{"formula": "WP4O12", "sg": "C2/c", "xc": "r²SCAN+U", "heat of formation [eV atom⁻¹]": -2.3}
{"formula": "Zr3Cu4Si2", "sg": "P-62m", "xc": "r2SCAN", "R at λ = 450 nm [%]": 52, "R at λ = 550 nm [%]": 51, "R at λ = 633 nm [%]": 53, "R at λ = 650 nm [%]": 53}
{"formula": "Zr2MnZn6", "sg": "P-3m1", "xc": "r2SCAN", "Mn–Zn nearest-neighbor distance [angstrom]": 2.50, "Zr–Zn nearest-neighbor distance [angstrom]": 2.95}
{"formula": "CrNiAs", "sg": "P-62m", "xc": "r2SCAN", "electric field gradient V_zz at Cr [×10²¹ V/m²]": 1.07, "EFG asymmetry parameter η at the Cr site": 0.56, "unsigned quadrupole coupling constant (QCC) of Cr [MHz]": 3.89, "position of the highest-frequency peak in the chromium NQR spectrum [MHz]": 2.04, "electric field gradient V_zz at Ni [×10²¹ V/m²]": 0.94, "EFG asymmetry parameter η at the Ni site": 0.13}
{"formula": "Cs3Bi2F9", "sg": "P321", "xc": "r2SCAN", "energy offset between the first and second valence bands [eV]": 1.48}
{"formula": "Ta8Tc", "sg": "I4/mmm", "xc": "r2SCAN", "imaginary part of the interband dielectric function at 3 eV": 19, "imaginary part of the interband dielectric function at 5 eV": 14}
{"formula": "Mn3(P2O7)2", "sg": "P-1", "xc": "r²SCAN+U", "hull distance [meV per atom]": 60, "density ρ [g/cm3]": 3.10}
{"formula": "Mn3Cr4CmO12", "sg": "Im-3", "xc": "HSE06", "theoretical lowest direct bandgap [eV]": 3.13, "theoretical band gap in the presence of spin-orbit coupling [eV]": 3.12}
{"formula": "Ti2Cu3Si", "sg": "P63/mmc", "xc": "r2SCAN", "heat of formation [eV atom⁻¹]": -0.4}
{"formula": "C8H15ClFNO4", "sg": "P-1", "xc": "r²SCAN+rVV10", "CBM effective mass [m_0]": 16.00}
{"formula": "RbNaBeCl4", "sg": "P21/m", "xc": "r²SCAN+rVV10", "electric field gradient V_zz at Rb [×10²¹ V/m²]": -2.49, "EFG asymmetry parameter η at the Rb site": 0.99, "unsigned quadrupole coupling constant (QCC) of Rb [MHz]": 8.05, "position of the highest-frequency peak in the rubidium NQR spectrum [MHz]": 4.63, "electric field gradient V_zz at Na [×10²¹ V/m²]": -0.44, "EFG asymmetry parameter η at the Na site": 0.73}
{"formula": "Cs3Mo4O4(PO4)3", "sg": "P1", "xc": "HSE06", "largest absolute integrated magnetization in any Mo atomic sphere [Bohr magnetons]": 1.63}
{"formula": "ZrSiAs", "sg": "P4/nmm", "xc": "r2SCAN", "g(E_F) [per eV per atom]": 0.30}
{"formula": "BaY2Rh9", "sg": "R-3m", "xc": "r2SCAN", "shortest Rh–Rh distance [angstrom]": 2.64, "Y–Rh nearest-neighbor distance [angstrom]": 3.02, "Ba–Rh nearest-neighbor distance [angstrom]": 3.07}
{"formula": "C8H11N9O5", "sg": "P21/m", "xc": "r²SCAN+rVV10 shifted to the HSE06 gap", "static refractive index n(0)": 1.80, "ε_inf": 3.24, "refractive index at 589 nm": 1.88, "long-wavelength birefringence": 0.535, "Δn(589 nm)": 0.661, "V-number": 11}
{"formula": "CuAg2Zn6", "sg": "C2/c", "xc": "r2SCAN", "Cu–Zn nearest-neighbor distance [angstrom]": 2.47, "shortest Zn–Zn distance [angstrom]": 2.55, "Ag–Zn nearest-neighbor distance [angstrom]": 2.64}